Computed values

bare Cu(111) against SiOCH (modelled by methylated amorphous SiO2 with 2.8 Si-CH3 and 1.4 OH per nm²), initial uptake of bis(ethylcyclopentadienyl)ruthenium after the inhibitor (dimethylamino)dimethyl(3,3,3-trifluoropropyl)silane (100 Pa; a layer with a one-molecule gap in each cell wherever it stays, which leaves SiOCH with none), precursor pressure of 10 Pa by transition-state theory on optB88-vdW//r²SCAN+rVV10 (no better than guessing on published processes) (remark: r2SCAN+rVV10 missed its lab check on sticking probabilities; first steps on ideal surfaces, not a film's selectivity; one patch of a glass that a learned potential made; the limits are for a further step that takes 1 s or no time; the slab may have a lower form; this approach missed its lab check on selectivity; uptake on Cu(111) may be too high; uptake on SiOCH may be too high) => lower limit of log10 of the uptake rate on Cu(111) over that on SiOCH (150 °C) 9.4, lower limit of log10 of the uptake rate on Cu(111) over that on SiOCH (250 °C) 9.8, lower limit of log10 of the uptake rate on Cu(111) over that on SiOCH (350 °C) 7.6, upper limit of log10 of the uptake rate on Cu(111) over that on SiOCH (150 °C) 18.1, upper limit of log10 of the uptake rate on Cu(111) over that on SiOCH (250 °C) 13.2, upper limit of log10 of the uptake rate on Cu(111) over that on SiOCH (350 °C) 10.4